Compound, Symmetry, Method, Result
Cr2ZrO5, Cmcm, PBE+U, largest spin moment on one atom 2.950 μB
Ca2TiFeO6, "P4/mmm, No. 123", PET-OMat-S (machine-learned potential), elastic constant C44 85.80 GPa; Poisson's ratio (Hill average) 0.254; longitudinal speed of sound in a polycrystal 8.218 km/s; transverse speed of sound in a polycrystal 4.721 km/s; elastic Debye temperature 691.5 K